At the HISS level, missing O atom near the interface of amorphous ZrO2 with amorphous Al2O3 (3-coordinated site (all Al) in amorphous Al2O3, 3.0 Å away from interface 1) (remark: one site in one model; shallow levels aren't counted; a lower structure may be missing) shows a stable charge with the Fermi level at the VBM of amorphous ZrO2 of 2 e and a stable charge with the Fermi level at the CBM of amorphous ZrO2 of 0.00 e.